When Ti2PdSi2 [Immm] is calculated with PBEsol (remark: without LO-TO splitting), the highest zone-center phonon frequency is 508 cm-1.